Computed values

BiC4Y8 (space group C2/m), neutral V_{C} (site 2 of 2), supercell of 26 atoms by PBEsol => density of states within about 0.4 eV of the Fermi energy 0.836 states/eV per atom
ordered SnS0.5Se1.5 (space group Cm), two-dimensional crystal, N = 2 layers by HLE16 (remark: doubtful) => electron affinity 6.23 eV
Co2Ga8Mn (110) surface (space group Cmmm), 19.2 Å thin film by PBEsol => surface formation energy 1.39 J/m²
1T-S2Sn, vanadium atom occupying a tin lattice site, substituted fraction x = 1/9 by rev-vdW-DF2 => maximum spin magnetic moment on a single atom 0.971 μ_B
PdRh3 (100) surface (space group I4/mmm), 3.8 Å thin film by r2SCAN => density of states within about 0.2 eV of the Fermi energy 2.174 states/eV per atom
C2MnY (space group P6_3/mmc), neutral V_{C}, supercell of 32 atoms by MVS (remark: doubtful) => total magnetic moment per cell 24.11 μ_B
FePt2Ti, (100) thin film, approximately 8 Å in thickness, {110}-oriented in the parent tetragonal frame, nickel in place of the outermost iron by LDA (remark: doubtful) => net magnetic moment μ 0.25 μB per atom
Ti3GeO8 (space group P-4m2), Ta substituting for Ti (site 1 of 2), 1 in 12 by r²SCAN+D3(BJ)-ATM => substitution energy 1.00 eV